| Compound | Space group | Case | Method | Result |
|---|---|---|---|---|
| ordered Hf$_{0.25}$Zr$_{0.5}$Ti$_{0.25}$N | Pmm2 | Pmm2-ordered, unlike-pair fraction 62% | PW91 | N(E) within ~0.4 eV of E$_{F}$ 0.305 states/eV per atom |
| Cu$_{2}$SiO$_{4}$ | I4$_{1}$/amd | +2.4% equibiaxial strain in (001) | LDA | N(E) within ~0.4 eV of E$_{F}$ 0.596 states/eV per atom; max. atomic spin moment m$_{s}$ 0.000 Bohr magnetons |
| ordered In$_{1.5}$Al$_{0.5}$PN | Cm | - | PBE | N(E) within ~0.4 eV of E$_{F}$ 0.114 states/eV per atom; E − E(Amm2 ordering) 21.28 meV per atom |
| CaTaCo$_{5}$Ni$_{5}$ | Cmm2 | - | PBE | N(E) within ~0.4 eV of E$_{F}$ 1.267 states/eV per atom; spin polarization ratio near the Fermi energy -44.07 %; max. atomic spin moment m$_{s}$ 1.451 Bohr magnetons |
| nickel cobalt sulfide (NiCo$_{2}$S$_{4}$) | Fd$\bar{3}$m | +1.5% equibiaxial strain in (001) | PBEsol | N(E) within ~0.4 eV of E$_{F}$ 0.542 states/eV per atom; total energy per atom referenced to zero strain 4.585 meV per atom; mean in-plane stress σ$_{∥}$ (positive = tensile) 3.506 GPa |
| Hf$_{7}$CN$_{6}$ | R$\bar{3}$m | - | r2SCAN | N(E) within ~0.4 eV of E$_{F}$ 0.275 states/eV per atom |
| ordered TiSi$_{0.5}$Ge$_{1.5}$ | C222 | - | r2SCAN | N(E) within ~0.4 eV of E$_{F}$ 0.335 states/eV per atom; E − E(C2 ordering) -2.962 meV per atom |
| RbVMnO$_{6}$ | Imma | - | vdW-DF-C09 | N(E) within ~0.4 eV of E$_{F}$ 0.417 states/eV per atom; spin polarization ratio near the Fermi energy 78.41 %; max. atomic spin moment m$_{s}$ 0.932 Bohr magnetons |
| Mo3ReS4Te4 | Pm | - | r2SCAN | N(E) within ~0.4 eV of E$_{F}$ 0.304 states/eV per atom |
| NbV3S4Se4 | P3m1 | - | LDA | N(E) within ~0.4 eV of E$_{F}$ 0.668 states/eV per atom; spin polarization ratio near the Fermi energy -6.20 %; max. atomic spin moment m$_{s}$ 0.596 Bohr magnetons |
| HfSn3Se8 | I-42m | - | PBEsol | N(E) within ~0.4 eV of E$_{F}$ 0.282 states/eV per atom |
| Hf$_{5}$TaN$_{6}$ | P2/m | - | PW91 | N(E) within ~0.4 eV of E$_{F}$ 0.305 states/eV per atom |
| AgCu$_{3}$As$_{4}$S$_{4}$ | Pm | - | PBEsol | N(E) within ~0.4 eV of E$_{F}$ 0.109 states/eV per atom |
| ordered Hf$_{0.5}$Ti$_{0.5}$N | P3m1 | uniaxial strain ε = +1% along [1$\bar{1}$00] | PBE | N(E) within ~0.4 eV of E$_{F}$ 0.349 states/eV per atom |
| ordered TiW$_{0.5}$Mo$_{0.5}$S$_{4}$ | P3m1 | strained +1.2% in shear between [1$\bar{1}$00] and [11$\bar{2}$0] | PBE | N(E) within ~0.4 eV of E$_{F}$ 0.190 states/eV per atom |
| TaNbN2 | Pm | -2% uniaxial strain along [100] | PBEsol | N(E) within ~0.4 eV of E$_{F}$ 0.139 states/eV per atom; total energy per atom referenced to zero strain 6.297 meV per atom; σ (uniaxial, tension positive) -8.780 GPa |
| HfMn$_{4}$Al$_{8}$ | I4/mmm | - | BLYP | N(E) within ~0.4 eV of E$_{F}$ 0.725 states/eV per atom |
| ordered Ta$_{0.5}$Nb$_{0.5}$MoAl$_{6}$ | Pmmm | uniaxial strain ε = -2.4% along [100] | vdW-DF | N(E) within ~0.4 eV of E$_{F}$ 0.350 states/eV per atom |
| antimony (Sb) | P4/mmm | - | r2SCAN | N(E) within ~0.4 eV of E$_{F}$ 0.488 states/eV per atom; maximum zone-centre vibrational frequency of the computational cell 75.82 cm-1 |
| Ba$_{3}$HfNb$_{2}$O$_{9}$ | P4/mmm | - | r2SCAN | N(E) within ~0.4 eV of E$_{F}$ 0.176 states/eV per atom |
| SbVS$_{4}$ | P6$_{3}$/mmc | in the ferromagnetic phase | LDA | N(E) within ~0.4 eV of E$_{F}$ 0.625 states/eV per atom; spin polarization ratio near the Fermi energy 30.29 %; max. atomic spin moment m$_{s}$ 0.944 Bohr magnetons |
| Sc$_{4}$Co$_{7}$Ge$_{6}$ | Im$\bar{3}$m | uniaxial strain ε = -0.8% along [111] | r2SCAN | N(E) within ~0.4 eV of E$_{F}$ 0.543 states/eV per atom; total energy per atom referenced to zero strain 0.773 meV per atom; σ (uniaxial, tension positive) -2.224 GPa |
| B$_{2}$NP | P3m1 | at p = 6 GPa | r²SCAN+D3(BJ) | N(E) within ~0.4 eV of E$_{F}$ 0.229 states/eV per atom |
| pyrite-type palladium disulfide | Pa$\bar{3}$ | - | PBEsol | N(E) within ~0.4 eV of E$_{F}$ 0.560 states/eV per atom |